Computed values

compound, symmetry, system, theory, remark, computed band gap [eV]
Cs4ClBr3, "Pm-3m, cubic", -, DD-r²SCANH, -, 7.61
Nb4CuAg, P4mm, -, HSE06 hybrid DFT, -, 0.00
PdAu2InSb, P3m1, -, HSE06 hybrid DFT, -, 0.00
CsK2InCl4, "P2/m, monoclinic", -, DD-RSH-CAM, -, 5.89
ScRhIr2, "P4/mmm, tetragonal", -, N12-SX, -, 0.00
CdHg3STe3, R3m, -, r²SCAN+rVV10, doubtful: so small a gap may close between the k-points, 0.03
Zn2Cu, "P4/nmm, tetragonal", (001)-plane biaxial strain: -3.6%, HISS, -, 0.00
CsPdBr3, "C2/m, monoclinic", (100)-plane biaxial strain: +1.5%, HSE06 hybrid DFT, -, 2.60